{"formula": "TiF2* + H* → TiF* + HF* step on C54-structured TiSi2(131) with Si/Ti termination, Miller indices referred to axes a < b < c", "xc": "RPBE//rev-vdW-DF2", "remark": "this method puts whole depositions too far uphill", "reaction energy relative to isolated adsorbed species, without coadsorbate interactions [eV]": 2.22}
{"formula": "Zr-substituted wurtzite AlN (cation-site fraction 6.25%) with compensating cation vacancies (cation-site fraction 2.08%)", "case": "(0001) film under +3% biaxial strain, one quasirandom Al44Zr3N48 supercell, lowest of the unconstrained polarization-reversal paths found, 48 f.u. reversed", "xc": "HSE06 on r²SCAN+rVV10 geometries", "remark": "not checked against measurements", "transition-state energy for polarization switching, relative to the initial polar state [meV per formula unit]": 58.3}
{"formula": "initially clean Cu(111) surface with O at a coverage of 6.1 × 10¹⁴ cm⁻²", "case": "recoil ejection of CuO from the surface, kick along the outward normal to the group CuO as a whole with ligands that it shared with its neighbours, which has 9 Cu-Cu and 2 O-Cu bonds to the surface and whose Cu lies 1.13 Å below the highest atom, 0.66 nm² cell at 0 K", "xc": "r²SCAN", "mean Cu-Cu bond length between it and the surface before the kick [Å]": 2.53, "mean d_O-Cu to the surface prior to the kick [Å]": 1.87, "Cu-O bond length within the group before the kick [Å]": 1.87, "Σq_Bader of the group before the kick [e]": -0.64, "Bader partial charge on the recoil copper atom before it is kicked [e]": 0.29, "average QTAIM charge of the Cu atoms directly bonded to it before the impulse [e]": 0.20}
{"formula": "fluorinated bixbyite Y2O3(111), with 9.3 F per nm²", "case": "etch step *YF3 + *O + HF(g) + HF(g) → *YF3-F + *O-H + HF(g) (HF splitting its H-F bond over YF3 and O, with a second HF as the proton's relay), 1.94 nm² cell", "xc": "r²SCAN+rVV10", "remark": "not checked against measurements; a better way to the gas may need less; the surface has many forms, and lower ones may exist", "overall energy barrier (largest increase from any state to a subsequent one, including desorption) [eV]": 1.46}
{"formula": "zirconium trialuminide (Al3Zr)", "sg": "I4/mmm", "case": "V_Al–C_i, vacancy on the 4d Al site, in a hole beside the vacant site, D023 structure", "xc": "RPBE + defect scattering theory", "remark": "not checked against measurements", "direction-averaged residual resistivity per atomic percent in the dilute limit [μΩ cm per at.%]": 26.5}
{"formula": "ruthenium monosilicide (RuSi)", "sg": "Pm-3m", "case": "Mn_Si", "xc": "optB86b-vdW on r²SCAN geometries", "remark": "not checked against measurements; may not be converged with the cell's size", "solution energy of Mn relative to bulk Mn and bulk Si [eV]": 0.55}
{"formula": "wurtzite aluminum nitride", "sg": "P6_3mc", "case": "Mo_Al, charge state -1, 4 unpaired electrons, free-carrier scattering neglected, defect concentration 1 × 10²⁰ cm⁻³, directionally averaged", "xc": "PBEsol (partly with r²SCAN force constants) + T-matrix and Boltzmann transport", "remark": "the same calculation in r2SCAN missed its lab check on dopants that give free carriers; leaves out scattering by the defect's spin or reorientation; rough, as an atom is too loosely held to be harmonic; rough, as its distortion may be an artifact of one k-point", "κL (300 K, defect mass perturbation only) [W/m-K]": 144}
{"formula": "outward Si diffusion at the (100) facet of ferromagnetic Ni", "case": "1.8 Si nm⁻², emergence from the most stable subsurface site (2.15–4.3 Å deep) to the most stable surface site", "xc": "BEEF-vdW on rescaled rev-vdW-DF2 geometries", "remark": "not checked against measurements; metastable, as a structure with a displaced host atom lies over 1 eV lower; the saddle leads to a state with a displaced host atom; not the effective barrier, as the route passes a lower minimum that would trap the atom", "transition-state energy relative to the initial state, excluding zero-point energy [eV]": 0.12}
{"formula": "amorphous In-Ga-Zn oxide (In:Ga:Zn = 1:4:1)", "case": "Ga atom (neighbours O at 1.83, 1.85 and 1.86 Å; H at 1.71 Å; nearest metal In at 3.04 Å; 1.71 Å from the defect) at an O vacancy holding one H (charge +1; as H on metal; the missing O was bonded to 2 Ga and 1 Zn; nearest metals Ga at 1.9 Å, Ga at 1.9 Å, Zn at 2.3 Å, Zn at 3.6 Å and Zn at 3.7 Å)", "xc": "HSE06 ΔSCF on r²SCAN geometries", "remark": "not checked against measurements; a learned potential made the glass; without the cell's charged background, about 0.2 eV higher per unit of positive charge", "Ga 2p core-level shift (CLS) from the mean Ga binding energy in the pristine film [eV]": 0.62}
{"formula": "Si(100)(2×1) with H–Si–Si–H dimers after replacement of H by I to a coverage of 5.1 × 10¹⁴ atoms/cm²", "case": "recoil ejection of SiI from the surface, kick along the outward normal to the group SiI as a whole, which has 3 Si-Si bonds to the surface and whose Si lies 2.35 Å below the highest atom, 1.18 nm² cell at 0 K, one trajectory after a recoil of 28.13 eV, the departing fragment being the kicked atoms with any ligands that hung on them, less any that have broken away", "xc": "r²SCAN molecular dynamics", "Δz of the departing fragment at 66.31 fs [Å]": 3.54, "Δz of the departing fragment at 76.52 fs [Å]": 4.04, "Δz of the departing fragment at 127.59 fs [Å]": 4.52, "Δz of the departing fragment at 142.76 fs [Å]": 5.03}
{"formula": "SiH2I2(g) + Si(CH3)3(N(CH3)2)(g) → SiHI2N(CH3)2(g) + SiH(CH3)3(g)", "xc": "r²SCAN-D4//ωB97X-D3(BJ)", "remark": "not checked against measurements", "enthalpy barrier at 298 K with respect to the free reactants on the singlet potential energy surface [kJ/mol]": 86.3}
{"formula": "Si3H8* → SiH3SiH2* + SiH3* on the (111) face of NiSi, Ni/Si-terminated, with 1.9 acac nm⁻² preadsorbed", "case": "1.54 nm² cell, acac: acetylacetonate", "xc": "rev-vdW-DF2", "remark": "this method missed its lab check on clean surfaces' barriers; an adsorbed state may be short-lived; the surface itself rearranges; only an estimate, as no saddle converged", "intrinsic activation energy of the surface step, from the adsorbed reactant [eV]": 0.72}